Computed values

| formula | case | theory | remark | e33 piezoelectric coefficient [C m⁻²] | e31 piezoelectric coefficient [C m⁻²] | e15 piezoelectric coefficient [C m⁻²] | e31,f piezoelectric coefficient of a substrate-clamped film [C m⁻²] |
|---|---|---|---|---|---|---|---|
| wurtzite-type AlN with boron substituted on 4.17% of the cation sites | (0001) film, +3% epitaxial strain, one Al46B2N48 SQS supercell, single-domain state | DFT-LDA | not checked against measurements | 2.33 | -0.50 | -0.11 | -1.43 |